First-principles data

PBE0-D3(BJ)/SMD//B3LYP-D4 predicts that the aqueous-phase reaction H2O + Si(CH3)3(NHSi(OH)3) → Si(CH3)3(NH2) + Si(OH)4 (solutes in molecular (undissociated) form, 1 M in pure water, implicit solvation only) (remark: checked against only a few measurements) has a G(products) − G(reactants) at 25 °C of -32.1 kJ mol⁻¹. LC-ωPBE-D3(BJ)/SMD//B3LYP-D4 predicts that the aqueous reaction NH2OH + Si(OH)(OSiH3)3 → Si(OH)(ONH2)(OSiH3)2 + SiH3(OH) (undissociated molecules at 1 mol/L in pure water, no explicit solvent) (remark: checked against only a few measurements) has a G(products) − G(reactants) at 25 °C of 20.9 kJ mol⁻¹. PBE0-D3(BJ)/SMD//B3LYP-D4 predicts that the formation of H2O and SiF(OH)(SiH3)(OSiH3) from H2O2 and SiF(OH)(SiH3)2 in aqueous solution (solutes in molecular (undissociated) form, 1 M in pure water, implicit solvation only) (remark: checked against only a few measurements) has a G(products) − G(reactants) at 25 °C of -520.7 kJ mol⁻¹. LC-ωPBE-D3(BJ)/SMD//B3LYP-D4 predicts that the formation of NH3 and SiF3(NH2) from HF and SiF2(NH2)2 in aqueous solution (solutes in molecular (undissociated) form, 1 M in pure water, implicit solvation only) (remark: checked against only a few measurements; the continuum hydrates HF too weakly) has a G(products) − G(reactants) at 25 °C of -58.2 kJ mol⁻¹. r2SCAN-D4/SMD//B3LYP-D4 predicts that the formation of SiF2Cl(SiH3) and SiH3Cl from Cl2 and SiF2(SiH3)2 in aqueous solution (solutes in molecular (undissociated) form, 1 M in pure water, implicit solvation only) (remark: checked against only a few measurements) has a G(products) − G(reactants) at 25 °C of -383.3 kJ mol⁻¹. DLPNO-CCSD(T)/CBS//B3LYP-D4 plus ωB97M-V/SMD solvation gives the formation of H2 and GeF(OH)(SiH3)2 from H2O and GeHF(SiH3)2 in aqueous solution (solutes in molecular (undissociated) form, 1 M in pure water, implicit solvation only) (remark: checked against only a few measurements) a G(products) − G(reactants) at 25 °C of -11.8 kJ mol⁻¹. DLPNO-CCSD(T)/CBS//B3LYP-D4 plus ωB97M-V/SMD solvation predicts that the formation of AsH3 and AlCl2(OH)(H2O) from H2O and AlCl2(AsH2)(H2O) in aqueous solution (solutes in molecular (undissociated) form, 1 M in pure water, implicit solvation only) (remark: checked against only a few measurements) has a G(products) − G(reactants) at 25 °C of -80.0 kJ mol⁻¹. PBE0-D3(BJ)/SMD//B3LYP-D4 predicts that the formation of CH3(NH2) and Si(OH)4 from Si(OH)3(NHCH3) and H2O in aqueous solution (solutes in molecular (undissociated) form, 1 M in pure water, implicit solvation only) (remark: checked against only a few measurements) has a G(products) − G(reactants) at 25 °C of -49.0 kJ mol⁻¹. LC-ωPBE-D3(BJ)/SMD//B3LYP-D4 predicts that the formation of SiF2(OOH)(SiH3) and SiH4 from SiF2(SiH3)2 and H2O2 in aqueous solution (solutes in molecular (undissociated) form, 1 M in pure water, implicit solvation only) (remark: checked against only a few measurements) has a G(products) − G(reactants) at 25 °C of -83.1 kJ mol⁻¹. DLPNO-CCSD(T)/CBS//B3LYP-D4 plus ωB97M-V/SMD solvation gives the formation of GeF(OH)3 and SiH4 from HF and Ge(OH)3(SiH3) in aqueous solution (solutes in molecular (undissociated) form, 1 M in pure water, implicit solvation only) (remark: checked against only a few measurements; the continuum hydrates HF too weakly) a G(products) − G(reactants) at 25 °C of -46.5 kJ mol⁻¹. ωB97M-V/C-PCM//B3LYP-D4 gives the formation of H2O and Ge(OH)3(GeH3) from H2O2 and GeH(OH)2(GeH3) in aqueous solution (solutes in molecular (undissociated) form, 1 M in pure water, implicit solvation only) (remark: checked against only a few measurements) a G(products) − G(reactants) at 25 °C of -377.8 kJ mol⁻¹. r2SCAN-D4/SMD//B3LYP-D4 gives HF(aq) + Y(OH)2(OYF(OH)(H2O))(H2O)(aq) → YF2(OH)(H2O)(aq) + Y(OH)3(H2O)(aq) (solutes in molecular (undissociated) form, 1 M in pure water, implicit solvation only) (remark: checked against only a few measurements; the continuum hydrates HF too weakly) a G(products) − G(reactants) at 25 °C of -29.9 kJ mol⁻¹. LC-ωPBE-D3(BJ)/SMD//B3LYP-D4 gives H2O(aq) + Y(OH)2(OHf(OH)3)(H2O)(aq) → Hf(OH)4(aq) + Y(OH)3(H2O)(aq) (solutes in molecular (undissociated) form, 1 M in pure water, implicit solvation only) (remark: checked against only a few measurements) a G(products) − G(reactants) at 25 °C of 10.7 kJ mol⁻¹. LC-ωPBE-D3(BJ)/SMD//B3LYP-D4 gives the formation of Si(OH)(SiH3)3 and SiH4 from H2O and Si(SiH3)4 in aqueous solution (solutes in molecular (undissociated) form, 1 M in pure water, implicit solvation only) (remark: checked against only a few measurements) a G(products) − G(reactants) at 25 °C of -32.0 kJ mol⁻¹. r2SCAN-D4/SMD//B3LYP-D4 gives the formation of SiH3(OH) and GeF3Cl from HCl and GeF3(OSiH3) in aqueous solution (solutes in molecular (undissociated) form, 1 M in pure water, implicit solvation only) (remark: checked against only a few measurements) a G(products) − G(reactants) at 25 °C of -19.2 kJ mol⁻¹. LC-ωPBE-D3(BJ)/SMD//B3LYP-D4 gives the formation of Si(OH)2(CH3)(SiH3) and H2O from SiH(OH)(CH3)(SiH3) and H2O2 in aqueous solution (solutes in molecular (undissociated) form, 1 M in pure water, implicit solvation only) (remark: checked against only a few measurements) a G(products) − G(reactants) at 25 °C of -441.8 kJ mol⁻¹. LC-ωPBE-D3(BJ)/SMD//B3LYP-D4 predicts that the aqueous reaction HF + SiH2(GeH3)2 → SiH2F(GeH3) + GeH4 (undissociated molecules at 1 mol/L in pure water, no explicit solvent) (remark: checked against only a few measurements; the continuum hydrates HF too weakly) has a G(products) − G(reactants) at 25 °C of -81.4 kJ mol⁻¹. PBE0-D3(BJ)/SMD//B3LYP-D4 predicts that the formation of H2O and SiCl(OSiH3)3 from HCl and Si(OH)(OSiH3)3 in aqueous solution (solutes in molecular (undissociated) form, 1 M in pure water, implicit solvation only) (remark: checked against only a few measurements) has a G(products) − G(reactants) at 25 °C of 4.8 kJ mol⁻¹. ωB97M-V/C-PCM//B3LYP-D4 gives the formation of CH3COOH and Si(OH)3(OSiH3) from CH3C(O)OOH and Si(OH)3(SiH3) in aqueous solution (solutes in molecular (undissociated) form, 1 M in pure water, implicit solvation only) (remark: checked against only a few measurements) a G(products) − G(reactants) at 25 °C of -550.5 kJ mol⁻¹. LC-ωPBE-D3(BJ)/SMD//B3LYP-D4 predicts that the aqueous reaction Cl2 + GeH2(SiH3)2 → SiH3Cl + GeH2Cl(SiH3) (undissociated molecules at 1 mol/L in pure water, no explicit solvent) (remark: checked against only a few measurements) has a G(products) − G(reactants) at 25 °C of -326.5 kJ mol⁻¹. DLPNO-CCSD(T)/CBS//B3LYP-D4 plus ωB97M-V/SMD solvation predicts that the formation of SiH3(CH3) and SiF3(OH) from HF and SiF2(OH)(CH2SiH3) in aqueous solution (solutes in molecular (undissociated) form, 1 M in pure water, implicit solvation only) (remark: checked against only a few measurements; the continuum hydrates HF too weakly) has a G(products) − G(reactants) at 25 °C of -113.0 kJ mol⁻¹. ωB97M-V/C-PCM//B3LYP-D4 predicts that the aqueous reaction H2O2 + GeF(OH)2(SiH3) → H2O + GeF(OH)2(OSiH3) (undissociated molecules at 1 mol/L in pure water, no explicit solvent) (remark: checked against only a few measurements) has a G(products) − G(reactants) at 25 °C of -433.4 kJ mol⁻¹. PBE0-D3(BJ)/SMD//B3LYP-D4 gives the transformation of Mo(O)2(OH)(OMo(O)2(OH)) into Mo(O)2(OH)2 and Mo(O)2(OH)(OOH) by reaction with H2O2 under aqueous conditions (solutes in molecular (undissociated) form, 1 M in pure water, implicit solvation only) (remark: checked against only a few measurements) a G(products) − G(reactants) at 25 °C of 19.3 kJ mol⁻¹. ωB97M-V/C-PCM//B3LYP-D4 predicts that the aqueous reaction Si(OH)2(OSiH3)(CH=CH2) + HF → SiF(OH)2(CH=CH2) + SiH3(OH) (solutes in molecular (undissociated) form, 1 M in pure water, implicit solvation only) (remark: checked against only a few measurements) has a G(products) − G(reactants) at 25 °C of -28.8 kJ mol⁻¹. DLPNO-CCSD(T)/CBS//B3LYP-D4 plus ωB97M-V/SMD solvation gives the formation of SiHF3 and H2 from HF and SiH2F2 in aqueous solution (solutes in molecular (undissociated) form, 1 M in pure water, implicit solvation only) (remark: checked against only a few measurements; the continuum hydrates HF too weakly) a G(products) − G(reactants) at 25 °C of -118.5 kJ mol⁻¹. DLPNO-CCSD(T)/CBS//B3LYP-D4 plus ωB97M-V/SMD solvation predicts that the formation of SiF4 and GeH4 from HF and SiF3(GeH3) in aqueous solution (solutes in molecular (undissociated) form, 1 M in pure water, implicit solvation only) (remark: checked against only a few measurements; the continuum hydrates HF too weakly) has a G(products) − G(reactants) at 25 °C of -116.9 kJ mol⁻¹. PBE0-D3(BJ)/SMD//B3LYP-D4 predicts that the formation of HF and SiF3(NH2) from SiF4 and NH3 in aqueous solution (solutes in molecular (undissociated) form, 1 M in pure water, implicit solvation only) (remark: checked against only a few measurements; the continuum hydrates HF too weakly) has a G(products) − G(reactants) at 25 °C of 40.0 kJ mol⁻¹. PBE0-D3(BJ)/SMD//B3LYP-D4 predicts that the transformation of Si(OSiH3)3(OP(O)(OH)2) into Si(OH)(OSiH3)2(OP(O)(OH)2) by aqueous H2O with SiH3(OH) as the by-product (solutes in molecular (undissociated) form, 1 M in pure water, implicit solvation only) (remark: checked against only a few measurements) has a G(products) − G(reactants) at 25 °C of 1.9 kJ mol⁻¹. r2SCAN-D4/SMD//B3LYP-D4 predicts that the transformation of Ti(OH)3(OTi(OH)3) into TiF(OH)3 and Ti(OH)4 by reaction with HF under aqueous conditions (solutes in molecular (undissociated) form, 1 M in pure water, implicit solvation only) (remark: checked against only a few measurements; the continuum hydrates HF too weakly) has a G(products) − G(reactants) at 25 °C of -36.6 kJ mol⁻¹. DLPNO-CCSD(T)/CBS//B3LYP-D4 plus ωB97M-V/SMD solvation gives the formation of SiF3(OSnH3) and H2O from SiF3(SnH3) and H2O2 in aqueous solution (solutes in molecular (undissociated) form, 1 M in pure water, implicit solvation only) (remark: checked against only a few measurements) a G(products) − G(reactants) at 25 °C of -489.3 kJ mol⁻¹. LC-ωPBE-D3(BJ)/SMD//B3LYP-D4 predicts that the aqueous reaction HOOCCOOH + Zn(OH)(OGa(OH)2(H2O))(H2O)2 → Zn(OH)(OC(O)(C(O)(OH)))(H2O)2 + Ga(OH)3(H2O) (solutes in molecular (undissociated) form, 1 M in pure water, implicit solvation only) (remark: checked against only a few measurements) has a G(products) − G(reactants) at 25 °C of -7.9 kJ mol⁻¹. PBE0-D3(BJ)/SMD//B3LYP-D4 gives H2O2(aq) + Sc(OH)2(NHSc(OH)2(H2O))(H2O)(aq) → Sc(OH)2(OOH)(H2O)(aq) + Sc(OH)2(NH2)(H2O)(aq) (solutes in molecular (undissociated) form, 1 M in pure water, implicit solvation only) (remark: checked against only a few measurements) a G(products) − G(reactants) at 25 °C of -52.5 kJ mol⁻¹.